Compound	Symmetry	Functional	Result
Ba2Pt4Zn3Ge	No. 115	DFT (r2SCAN)	shortest Pt–Ge distance 2.55 angstrom; shortest Pt–Zn distance 2.55 angstrom; shortest Ba–Pt distance 3.36 angstrom
CaLaNiGa	Amm2	DFT (r2SCAN)	shortest Ni–Ga distance 2.52 angstrom; shortest La–Ni distance 2.98 angstrom; shortest Ca–Ga distance 3.04 angstrom
HgB12H12	No. 15	DFT (r2SCAN)	shortest B–H distance 1.19 angstrom; shortest Hg–H distance 1.93 angstrom
ordered Ba0.25Sr0.5Ca0.25	No. 10	DFT (r2SCAN)	dNN(Sr–Sr) 4.07 angstrom; shortest Sr–Ca distance 4.10 angstrom; dNN(Ba–Ba) 4.16 angstrom
KYP2S7	No. 14	DFT (r2SCAN)	shortest P–S distance 2.01 angstrom; shortest Y–S distance 2.78 angstrom; shortest K–S distance 3.27 angstrom
C14H11ErN2O11	P-1	r2SCAN+rVV10	shortest H–O distance 0.97 angstrom; shortest H–C distance 1.08 angstrom; shortest C–O distance 1.22 angstrom; shortest N–C distance 1.33 angstrom; dNN(C–C) 1.38 angstrom; shortest Er–O distance 2.32 angstrom
BaNiAuGa2	No. 129	DFT (r2SCAN)	shortest Ni–Ga distance 2.43 angstrom; shortest Au–Ga distance 2.65 angstrom; shortest Ba–Ni distance 3.36 angstrom
Zr2Pd9Zn	No. 123	DFT (r2SCAN)	dNN(Pd–Pd) 2.76 angstrom; shortest Pd–Zn distance 2.76 angstrom; shortest Zr–Pd distance 2.76 angstrom
Sm2CdGe2	No. 127	DFT (r2SCAN)	dNN(Ge–Ge) 2.50 angstrom; shortest Cd–Ge distance 2.95 angstrom; shortest Sm–Ge distance 3.00 angstrom
Pt2TiSn	No. 63	DFT (r2SCAN)	shortest Pt–Ti distance 2.73 angstrom; shortest Pt–Sn distance 2.76 angstrom
SrAl3CmO7	No. 35	DFT (r2SCAN)	shortest Al–O distance 1.73 angstrom; shortest Cm–O bond length 2.33 angstrom; shortest Sr–O distance 2.55 angstrom
RhPt2Cu	No. 65	DFT (r2SCAN)	dNN(Pt–Pt) 2.71 angstrom; shortest Rh–Cu distance 2.71 angstrom
Sc2TiAlN	No. 123	DFT (r2SCAN)	shortest Ti–N distance 2.06 angstrom; shortest Sc–N distance 2.20 angstrom; shortest Sc–Al distance 3.02 angstrom
Hf2CoIrSb2	Pm	DFT (r2SCAN)	shortest Co–Sb distance 2.59 angstrom; shortest Hf–Co distance 2.60 angstrom; shortest Ir–Sb distance 2.69 angstrom
CsNaZrCl6	No. 163	r2SCAN+rVV10	shortest Zr–Cl distance 2.48 angstrom; shortest Na–Cl distance 2.75 angstrom; shortest Cs–Cl distance 3.43 angstrom
SrAg2O2	I41/amd	DFT (r2SCAN)	shortest Ag–O distance 2.09 angstrom; shortest Sr–O distance 2.42 angstrom
Ba4CoOs2O12	R-3m	r2SCAN+U	shortest Os–O distance 1.84 angstrom; shortest Co–O distance 2.11 angstrom; shortest Ba–O distance 2.81 angstrom
V3Ni7	No. 12	DFT (r2SCAN)	dNN(Ni–Ni) 2.45 angstrom; shortest V–Ni distance 2.47 angstrom
La2Ni4AgGe3	P-4m2	DFT (r2SCAN)	shortest Ni–Ge distance 2.36 angstrom; shortest Ni–Ag distance 2.50 angstrom; shortest La–Ni distance 3.19 angstrom
Zn3Al13	No. 38	DFT (r2SCAN)	dNN(Al–Al) 2.79 angstrom; shortest Zn–Al distance 2.80 angstrom
VNi7Sb2As2	No. 139	DFT (r2SCAN)	shortest Ni–As distance 2.30 angstrom; dNN(Ni–Ni) 2.49 angstrom; shortest V–Ni distance 2.49 angstrom; shortest Ni–Sb distance 2.58 angstrom
Ba3Au4In2Ga2	No. 164	DFT (r2SCAN)	shortest Au–Ga distance 2.70 angstrom; shortest Au–In distance 2.78 angstrom; shortest Ba–Au distance 3.40 angstrom
SrAuZn2Si	No. 44	DFT (r2SCAN)	shortest Zn–Si distance 2.47 angstrom; shortest Au–Si distance 2.52 angstrom; shortest Sr–Zn distance 3.29 angstrom
PbYGaCl6	P42nm	r2SCAN+rVV10	shortest Y–Cl distance 2.64 angstrom; shortest Pb–Cl distance 2.88 angstrom; shortest Ga–Cl distance 2.92 angstrom